DFT results

Formula	Symmetry	Case	Theory	Remark	Three-axis-averaged transverse orbital Δρ/ρ(0) at Bℓ = 100 T nm (ℓ the mean free path) [%]	Three-axis-averaged transverse orbital Δρ/ρ(0) at Bℓ = 1000 T nm (ℓ the mean free path) [%]	Longitudinal Lorentz-force magnetoresistance Δρ/ρ$_0$ (three-axis mean, B × mean free path = 100 T nm) [%]	Longitudinal Lorentz-force magnetoresistance Δρ/ρ$_0$ (three-axis mean, B × mean free path = 1000 T nm) [%]
body-centered cubic magnesium	-	cell and coordinates from the r²SCAN meta-GGA	LAK + Boltzmann transport with a constant mean free path	not checked against measurements; the lattice has imaginary phonons at 295 K in one or more functionals	1.2	37	0.85	23
Y$_3$Cu$_4$Sn$_4$	No. 71	structure optimized with r2SCAN, axes chosen so that c > b > a	LAK + Boltzmann transport with a constant mean free path	not checked against measurements	1.6	39	0.47	9.7
RhSn$_4$	No. 142	cell and coordinates from the r²SCAN meta-GGA	r2SCAN + Boltzmann transport with a constant mean free path	not checked against measurements	7.1	100	2.8	32
W2OsB2	Pnnm	r2SCAN structure, axes c < a < b	LAK + Boltzmann transport with a constant mean free path	not checked against measurements	4.1	75	2.3	31
YPb$_2$	No. 63	geometry optimized at the r²SCAN level, axis convention c < a < b	r2SCAN + SOC + Boltzmann transport with a constant mean free path	not checked against measurements	2.0	52	1.0	23
LaRh	No. 63	DFT-r2SCAN optimised structure, a$_0$ < c$_0$ < b$_0$	r2SCAN + SOC + Boltzmann transport with a constant mean free path	not checked against measurements	2.1	72	0.82	22
CaCu$_2$Si$_2$	No. 139	cell and coordinates from the r²SCAN meta-GGA	HSE06 + Boltzmann transport with a constant mean free path	not checked against measurements	0.48	19	0.20	9.1
YZnSn$_2$	No. 129	cell and coordinates from the r²SCAN meta-GGA	HSE06 + Boltzmann transport with a constant mean free path	not checked against measurements	3.1	68	2.1	37
Ti$_5$Al$_2$C$_3$ MAX phase	-	cell and coordinates from the r²SCAN meta-GGA	HSE06 + Boltzmann transport with a constant mean free path	not checked against measurements	3.2	96	1.7	21
LaPdSn	No. 189	cell and coordinates from the r²SCAN meta-GGA	r2SCAN + SOC + Boltzmann transport with a constant mean free path	not checked against measurements	0.96	56	0.096	1.9
LaOs$_4$As$_{12}$	No. 204	cell and coordinates from the r²SCAN meta-GGA	r2SCAN + Boltzmann transport with a constant mean free path	not checked against measurements	1.8	35	0.76	10
Y$_3$AlC	No. 221	cell and coordinates from the r²SCAN meta-GGA	r2SCAN + SOC + Boltzmann transport with a constant mean free path	not checked against measurements; its Fermi surface is small, so slight doping could change this greatly	6.7	200	1.3	10
Mo$_3$Ni$_2$N	No. 213	cell and coordinates from the r²SCAN meta-GGA	HSE06 + Boltzmann transport with a constant mean free path	not checked against measurements	2.5	80	1.8	31
YPtAs	No. 194	cell and coordinates from the r²SCAN meta-GGA	r2SCAN + Boltzmann transport with a constant mean free path	not checked against measurements	0.71	24	0.22	6.0
La$_2$Al$_3$Ge$_4$	No. 64	DFT-r2SCAN optimised structure, a$_0$ < c$_0$ < b$_0$	LAK + Boltzmann transport with a constant mean free path	not checked against measurements	2.8	58	1.4	22
Ca$_2$In	No. 62	r2SCAN-optimized geometry with lattice parameters b < a < c	r2SCAN + SOC + Boltzmann transport with a constant mean free path	not checked against measurements	4.1	110	1.2	17
LaRh$_2$P$_2$	No. 129	cell and coordinates from the r²SCAN meta-GGA	HSE06 + Boltzmann transport with a constant mean free path	not checked against measurements	1.5	39	1.0	19
Rh$_3$P$_2$	No. 115	cell and coordinates from the r²SCAN meta-GGA	HSE06 + Boltzmann transport with a constant mean free path	not checked against measurements; the lattice has imaginary phonons at 295 K in one or more functionals	0.49	19	0.24	9.7
TaCoSi	No. 62	r2SCAN-optimized geometry with lattice parameters b < a < c	PBEsol + Boltzmann transport with a constant mean free path	not checked against measurements	2.6	88	0.95	20
tantalum tetratelluride	No. 124	cell and coordinates from the r²SCAN meta-GGA	r2SCAN + SOC + Boltzmann transport with a constant mean free path	not checked against measurements; without dispersion, so weakly bound layers or chains may lie too far apart	1.3	37	0.66	19
La$_2$Cu$_2$In	No. 127	cell and coordinates from the r²SCAN meta-GGA	PBEsol + Boltzmann transport with a constant mean free path	not checked against measurements	3.1	57	1.4	27
Li$_2$Pd$_3$B	No. 212	cell and coordinates from the r²SCAN meta-GGA	r2SCAN + SOC + Boltzmann transport with a constant mean free path	not checked against measurements	3.7	110	1.4	18
YGe$_3$	No. 63	geometry optimized at the r²SCAN level, axis convention c < a < b	PBEsol + Boltzmann transport with a constant mean free path	not checked against measurements	3.3	64	1.7	29
B2 LuAu	Pm-3m	r2SCAN structure	PBEsol + Boltzmann transport with a constant mean free path	not checked against measurements	0.85	22	0.31	7.8